Calculated properties

We ran r²SCAN on hydrogen interstitial near the heterointerface of an amorphous Al2O3 film on amorphous InGaZn4O7 (6.9 Å into the amorphous InGaZn4O7 from interface 2, bonded to 1 O at charge +1, bonded to 1 In + 1 Zn at charge -1) (remark: one site in one model; shallow levels aren't counted; includes a wider rearrangement of the stack) and found that its stable charge across the gap of amorphous InGaZn4O7 is 1 e. We ran HISS on a-HfO2/a-InGaZn4O7 interface with a nearby oxygen vacancy (1.8 Å into the amorphous InGaZn4O7 from interface 1, at a site bonded to 1 Ga + 1 In + 2 Zn) (remark: one site in one model; shallow levels aren't counted; a lower structure may be missing) and found that its stable charge across the gap of amorphous InGaZn4O7 is 2 e.